We ran r²SCAN+rVV10 on La5SbSe4 (Immm) and found that its unscreened plasma energy of free electrons is 4.46 eV, its least unscreened plasma energy over polarisations is 3.85 eV, its lowest plasmon is 11.23 eV, its sunlight absorbed by an opaque piece is 53 %, its daylight through a 10 nm film is 64 % and its width of hyperbolic range is 0.00 eV. When LiDySn (P6_3mc) is calculated with r2SCAN meta-GGA, the unscreened plasma energy of free electrons is 1.85 eV, the least unscreened plasma energy over polarisations is 1.67 eV, the lowest plasmon is 13.33 eV, the sunlight absorbed by an opaque piece is 53 %, the daylight through a 10 nm film is 29 % and the width of hyperbolic range is 0.00 eV. When Zr6Ga2B (P-62m) is calculated with r2SCAN meta-GGA, the unscreened plasma energy of free electrons is 3.20 eV, the least unscreened plasma energy over polarisations is 2.12 eV, the lowest plasmon is 16.95 eV, the plasmonic quality −ε1/ε2 at 633 nm is 0.19, the sunlight absorbed by an opaque piece is 45 % and the daylight through a 10 nm film is 29 %. We ran r2SCAN meta-GGA on CaZrP (P4/nmm) and found that its unscreened plasma energy of free electrons is 3.02 eV, its least unscreened plasma energy over polarisations is 0.73 eV, its lowest plasmon is 15.89 eV, its interband onset is 0.54 eV, its sunlight absorbed by an opaque piece is 59 % and its daylight through a 10 nm film is 47 %. When La6NiIr2Pt (R3) is calculated with r2SCAN meta-GGA, the unscreened plasma energy of free electrons is 2.33 eV, the lowest plasmon is 11.03 eV, the sunlight absorbed by an opaque piece is 46 %, the daylight through a 10 nm film is 31 %, the width of hyperbolic range is 0.00 eV and the mean interband ε2 from 800 to 2500 nm is 35. When Hf2AlSi (P2_1/m) is calculated with r2SCAN meta-GGA, the unscreened plasma energy of free electrons is 3.87 eV, the least unscreened plasma energy over polarisations is 3.10 eV, the lowest plasmon is 17.62 eV, the sunlight absorbed by an opaque piece is 49 %, the daylight through a 10 nm film is 26 % and the width of hyperbolic range is 0.00 eV. We ran r2SCAN meta-GGA on La2Pt5Ge (Cm) and found that its unscreened plasma energy of free electrons is 3.82 eV, its least unscreened plasma energy over polarisations is 2.64 eV, its lowest plasmon is 11.60 eV, its plasmonic quality −ε1/ε2 at 633 nm is 0.02, its sunlight absorbed by an opaque piece is 44 % and its daylight through a 10 nm film is 28 %. We ran r2SCAN meta-GGA on MgIrB (P6_222) and found that its unscreened plasma energy of free electrons is 2.06 eV, its lowest plasmon is 20.62 eV, its sunlight absorbed by an opaque piece is 53 %, its daylight through a 10 nm film is 25 %, its width of hyperbolic range is 0.00 eV and its mean interband ε2 from 800 to 2500 nm is 18. When Pr2Pd2In (P4/mbm) is calculated with r2SCAN meta-GGA, the unscreened plasma energy of free electrons is 3.56 eV, the least unscreened plasma energy over polarisations is 3.38 eV, the lowest plasmon is 10.45 eV, the plasmonic quality −ε1/ε2 at 633 nm is 0.08, the sunlight absorbed by an opaque piece is 42 % and the daylight through a 10 nm film is 31 %. When Ba2Ag3ZnBi4 (P-4m2) is calculated with r²SCAN+rVV10, the unscreened plasma energy of free electrons is 3.83 eV, the least unscreened plasma energy over polarisations is 0.57 eV, the lowest plasmon is 10.79 eV, the sunlight absorbed by an opaque piece is 48 %, the daylight through a 10 nm film is 24 % and the width of hyperbolic range is 0.68 eV. We ran r2SCAN meta-GGA on BaPt6B3 (P1) and found that its unscreened plasma energy of free electrons is 3.17 eV, its least unscreened plasma energy over polarisations is 2.53 eV, its sunlight absorbed by an opaque piece is 47 %, its daylight through a 10 nm film is 27 %, its width of hyperbolic range is 0.00 eV and its mean interband ε2 from 800 to 2500 nm is 31. We ran r2SCAN meta-GGA on CoRhZnSn (F-43m) and found that its unscreened plasma energy of free electrons is 4.78 eV, its lowest plasmon is 18.29 eV, its plasmonic quality −ε1/ε2 at 633 nm is 0.24, its sunlight absorbed by an opaque piece is 44 %, its daylight through a 10 nm film is 30 % and its mean interband ε2 from 800 to 2500 nm is 20. When Ru2ZnSi2 (P4/mbm) is calculated with r2SCAN meta-GGA, the unscreened plasma energy of free electrons is 4.85 eV, the least unscreened plasma energy over polarisations is 4.73 eV, the lowest plasmon is 21.14 eV, the sunlight absorbed by an opaque piece is 48 %, the daylight through a 10 nm film is 40 % and the width of hyperbolic range is 0.00 eV. We ran r²SCAN+rVV10 on Y6PTe3Se2 (C2/m) and found that its unscreened plasma energy of free electrons is 3.03 eV, its least unscreened plasma energy over polarisations is 1.92 eV, its lowest plasmon is 16.33 eV, its plasmonic quality −ε1/ε2 at 633 nm is 0.20, its sunlight absorbed by an opaque piece is 54 % and its daylight through a 10 nm film is 59 %. When Ba2LaYS4 (P2/m) is calculated with r²SCAN+rVV10, the unscreened plasma energy of free electrons is 4.14 eV, the least unscreened plasma energy over polarisations is 4.07 eV, the lowest plasmon is 1.90 eV, the width of clear window above plasmon is 0.13 eV, the sunlight absorbed by an opaque piece is 52 % and the daylight through a 10 nm film is 88 %. We ran r2SCAN meta-GGA on HfTiMnRh (P4mm) and found that its unscreened plasma energy of free electrons is 2.72 eV, its least unscreened plasma energy over polarisations is 2.27 eV, its lowest plasmon is 10.36 eV, its sunlight absorbed by an opaque piece is 43 %, its daylight through a 10 nm film is 17 % and its width of hyperbolic range is 0.00 eV. We ran r2SCAN meta-GGA on Ta3W2Ru (P4/mmm) and found that its unscreened plasma energy of free electrons is 5.20 eV, its least unscreened plasma energy over polarisations is 4.74 eV, its lowest plasmon is 23.83 eV, its sunlight absorbed by an opaque piece is 38 %, its daylight through a 10 nm film is 16 % and its width of hyperbolic range is 0.00 eV. When MnPt5Si (P4/mmm) is calculated with r2SCAN meta-GGA, the unscreened plasma energy of free electrons is 5.49 eV, the least unscreened plasma energy over polarisations is 5.31 eV, the plasmonic quality −ε1/ε2 at 633 nm is 0.01, the sunlight absorbed by an opaque piece is 38 %, the daylight through a 10 nm film is 17 % and the mean interband ε2 from 800 to 2500 nm is 27. We ran r2SCAN meta-GGA on BiPdS (P2_13) and found that its unscreened plasma energy of free electrons is 2.46 eV, its lowest plasmon is 17.99 eV, its sunlight absorbed by an opaque piece is 49 %, its daylight through a 10 nm film is 27 % and its mean interband ε2 from 800 to 2500 nm is 29. We ran r2SCAN meta-GGA on Sc4GeCSb (Cmcm) and found that its unscreened plasma energy of free electrons is 2.19 eV, its least unscreened plasma energy over polarisations is 2.10 eV, its lowest plasmon is 15.70 eV, its sunlight absorbed by an opaque piece is 56 %, its daylight through a 10 nm film is 30 % and its width of hyperbolic range is 0.00 eV. When La4Ni2InB6 (R-3m) is calculated with r2SCAN meta-GGA, the unscreened plasma energy of free electrons is 2.20 eV, the lowest plasmon is 14.08 eV, the sunlight absorbed by an opaque piece is 48 %, the daylight through a 10 nm film is 18 %, the width of hyperbolic range is 0.00 eV and the mean interband ε2 from 800 to 2500 nm is 29. When Hf4CuGa (P4/mcc) is calculated with r2SCAN meta-GGA, the unscreened plasma energy of free electrons is 3.23 eV, the least unscreened plasma energy over polarisations is 2.36 eV, the lowest plasmon is 16.33 eV, the plasmonic quality −ε1/ε2 at 633 nm is 0.18, the sunlight absorbed by an opaque piece is 40 % and the daylight through a 10 nm film is 31 %. When SrAg3Ga3 (R-3m) is calculated with r2SCAN meta-GGA, the unscreened plasma energy of free electrons is 4.05 eV, the least unscreened plasma energy over polarisations is 3.91 eV, the lowest plasmon is 10.79 eV, the plasmonic quality −ε1/ε2 at 633 nm is 0.61, the sunlight absorbed by an opaque piece is 30 % and the daylight through a 10 nm film is 20 %. We ran r2SCAN meta-GGA on SrCaZn2In2 (P-3m1) and found that its unscreened plasma energy of free electrons is 3.91 eV, its lowest plasmon is 11.46 eV, its plasmonic quality −ε1/ε2 at 633 nm is 0.42, its sunlight absorbed by an opaque piece is 41 %, its daylight through a 10 nm film is 30 % and its width of hyperbolic range is 0.00 eV. When HfVZn4 (F-43m) is calculated with r2SCAN meta-GGA, the unscreened plasma energy of free electrons is 2.87 eV, the lowest plasmon is 14.79 eV, the sunlight absorbed by an opaque piece is 45 %, the daylight through a 10 nm film is 17 % and the mean interband ε2 from 800 to 2500 nm is 27. We ran r2SCAN meta-GGA on Ag6Zn4Al (Cmcm) and found that its unscreened plasma energy of free electrons is 7.48 eV, its least unscreened plasma energy over polarisations is 6.34 eV, its plasmonic quality −ε1/ε2 at 633 nm is 1.4, its sunlight absorbed by an opaque piece is 21 %, its daylight through a 10 nm film is 25 % and its width of hyperbolic range is 0.00 eV. We ran r2SCAN meta-GGA on La3Y2Mg (P4/mmm) and found that its unscreened plasma energy of free electrons is 2.71 eV, its least unscreened plasma energy over polarisations is 1.45 eV, its lowest plasmon is 10.45 eV, its plasmonic quality −ε1/ε2 at 633 nm is 0.31, its sunlight absorbed by an opaque piece is 38 % and its daylight through a 10 nm film is 25 %. When SrMo2Ge2C (P4/mmm) is calculated with r2SCAN meta-GGA, the unscreened plasma energy of free electrons is 3.54 eV, the least unscreened plasma energy over polarisations is 2.10 eV, the lowest plasmon is 17.45 eV, the sunlight absorbed by an opaque piece is 48 %, the daylight through a 10 nm film is 24 % and the width of hyperbolic range is 0.05 eV. When HfTa3Co2 (Fmm2) is calculated with r2SCAN meta-GGA, the unscreened plasma energy of free electrons is 2.83 eV, the least unscreened plasma energy over polarisations is 2.74 eV, the lowest plasmon is 19.92 eV, the plasmonic quality −ε1/ε2 at 633 nm is 0.11, the sunlight absorbed by an opaque piece is 37 % and the daylight through a 10 nm film is 18 %. We ran r²SCAN+rVV10 on BaP5 (P2_1/m) and found that its unscreened plasma energy of free electrons is 1.90 eV, its least unscreened plasma energy over polarisations is 0.93 eV, its lowest plasmon is 14.23 eV, its sunlight absorbed by an opaque piece is 72 %, its daylight through a 10 nm film is 57 % and its width of hyperbolic range is 0.23 eV. We ran r2SCAN meta-GGA on Zr5AlPb3 (P6_3/mcm) and found that its unscreened plasma energy of free electrons is 2.70 eV, its least unscreened plasma energy over polarisations is 1.90 eV, its lowest plasmon is 16.23 eV, its sunlight absorbed by an opaque piece is 48 %, its daylight through a 10 nm film is 24 % and its width of hyperbolic range is 0.00 eV. When TaVRu (I4mm) is calculated with r2SCAN meta-GGA, the unscreened plasma energy of free electrons is 4.21 eV, the least unscreened plasma energy over polarisations is 3.35 eV, the lowest plasmon is 10.58 eV, the sunlight absorbed by an opaque piece is 38 %, the daylight through a 10 nm film is 12 % and the width of hyperbolic range is 0.00 eV.